MgCp2 adsorbed on Si(100)-(2×1), with one NH2 and one H on each dimer, and every NH2 on the same side of the row (molecular adsorption, coverage 0.85 nm⁻²) was studied in RPBE-D3//r2SCAN+rVV10 (remark: not checked against measurements; partly dissociated, with a bond stretched by over 18%), where its electronic adsorption energy ΔE_ads, exothermic negative equals -1.07 eV.

Within rev-vdW-DF2//r2SCAN+rVV10, iPrOH adsorbed on chlorinated monoclinic HfO2(-111), with 2.3 terminal Cl and 6.9 bridging Cl per nm² (coverage 0.76 per nm², intact) (remark: not checked against measurements) is found to have an electronic adsorption energy ΔE_ads, exothermic negative of -0.53 eV.

aniline adsorbed on β-Si3N4(0001) with 6.0 NH2 and 6.0 NH per nm² (coverage 0.67 per nm², intact) was studied in ωB97M-V//r2SCAN+rVV10 (remark: not checked against measurements), where its electronic adsorption energy ΔE_ads, exothermic negative equals -0.67 eV.

H2O adsorbed on AlN(0001), with OH on three in four of the top Al atoms and H2O on the rest (molecular adsorption, coverage 1.00 nm⁻²) was studied in HSE06-D3//r2SCAN+rVV10 (remark: not checked against measurements; the slab has an unscreened polarization field; the surface is metastable, as it has a lower form), where its electronic adsorption energy ΔE_ads, exothermic negative equals -0.79 eV.

Within rev-vdW-DF2//r2SCAN+rVV10, Ru(EtCp)2 adsorbed on fluorinated monoclinic ZrO2(-111), with 18.0 F per nm² (molecular adsorption, coverage 0.75 nm⁻²) (remark: not checked against measurements; the surface is metastable, as it has a lower form) is found to have an electronic adsorption energy ΔE_ads, exothermic negative of -0.58 eV.

Within rev-vdW-DF2//r2SCAN+rVV10, W(CO)6 on fluorinated alpha-Al2O3(0001) with 15.3 bridge-bonded F per nm² (molecular adsorption, coverage 0.73 nm⁻²) (remark: not checked against measurements) is found to have an electronic adsorption energy ΔE_ads, exothermic negative of -0.30 eV.

Within r2SCAN+rVV10, adsorbed H2O2 on the distorted bare c-TaN(100) surface (molecular adsorption, coverage 0.65 nm⁻²) (remark: this method missed its lab check; the thin slab distorts; the surface is metastable, as it has a lower form; at best metastable, as a reacted form is lower in r2SCAN+rVV10) is found to have an electronic adsorption energy ΔE_ads, exothermic negative of -1.22 eV.

pyridine adsorbed on bare bixbyite Y2O3(111) (molecular adsorption, coverage 0.52 nm⁻²) was studied in ωB97M-V//r2SCAN+rVV10, where its electronic adsorption energy ΔE_ads, exothermic negative equals -1.49 eV.

Within r2SCAN+rVV10//rev-vdW-DF2, CH2CNH adsorbed on Si-terminated CoSi2(111) (remark: the same calculation in rev-vdW-DF2 missed its lab check) is found to have an adsorbate binding energy (negative = attractive) of -2.58 eV and a formation energy (gas-phase references: CH4, NH3, H2) of 2.19 eV.

SiI3N(C(CH3)(NCH(CH3)2))(CH(CH3)2)* on Ni/Si-terminated NiSi(111) was studied in r2SCAN+rVV10//rev-vdW-DF2 (remark: the same calculation in rev-vdW-DF2 missed its lab check; a lower, chelated state may have been missed), where its adsorbate binding energy (negative = attractive) equals -0.87 eV and its ΔE_form against gas-phase CH4, NH3, SiH4, HI and H2 equals 4.05 eV.

Within RPA@PBEsol//r2SCAN+rVV10, HNMe2 adsorbed on bare anatase TiO2(101) (molecular adsorption, coverage 0.86 nm⁻²) is found to have an electronic adsorption energy ΔE_ads, exothermic negative of -1.40 eV.

Within ωB97M-V//r2SCAN+rVV10, acetone adsorbed on bare α-MoO3(010) (molecular adsorption, coverage 0.77 nm⁻²) is found to have an electronic adsorption energy ΔE_ads, exothermic negative of -0.54 eV.

Within r2SCAN+rVV10, atomic F adsorbed on Ru(0001), with a quarter layer of O in hcp hollows (2×2) (0.99 adsorbates per nm²) (remark: not checked against measurements) is found to have an electronic adsorption energy ΔE_ads, exothermic negative of -4.08 eV and an adsorption energy using one-half the total energy of free F2 as the zero of -3.21 eV.

NF3 adsorbed on dehydrated a-SiO2 with strained, exposed Si sites and a free OH density of 1.4 nm⁻² (molecular adsorption, coverage 0.69 nm⁻²) was studied in RPBE-D3//r2SCAN+rVV10 (remark: the same calculation in r2SCAN+rVV10 missed its lab check; one small patch, and a learned potential made the glass; the surface is metastable, as it has a lower form; at best metastable, as a reacted form is lower in r2SCAN+rVV10), where its electronic adsorption energy ΔE_ads, exothermic negative equals -0.11 eV.

bromine adatom on the silicon-terminated TaSi2(10-12) surface was studied in RPBE//rev-vdW-DF2 (remark: the same calculation in rev-vdW-DF2 missed its lab check), where its adsorbate binding energy (negative = attractive) equals -2.62 eV and its formation energy referenced to gas-phase HBr and H2 equals -1.03 eV.

HMe-amd adsorbed on Co/Si-terminated CoSi(100) (HMe-amd: N,N'-dimethylacetamidine) was studied in r2SCAN+rVV10//rev-vdW-DF2 (remark: the same calculation in rev-vdW-DF2 missed its lab check; the slab's lower magnetic state isn't used), where its adsorbate binding energy (negative = attractive) equals -2.16 eV and its formation energy (gas-phase references: CH4, NH3, H2) equals 2.99 eV.